Simulation summary

## Zr₂PdN in R3m, no. 160
OFR2 results
energy of formation: -1.2 eV/atom